{"formula": "Si2Ti", "sg": "Cmcm", "case": "C49 structure, axes a < c < b, shear on (010) along [100], all other stresses relaxed", "xc": "r2SCAN", "initial shear modulus [GPa]": 120}
{"formula": "ZrSi2", "sg": "Cmcm", "case": "C49 structure, axes c < a < b, in shear on (100) along [001], other stresses relaxed", "xc": "r2SCAN", "initial shear modulus [GPa]": 125}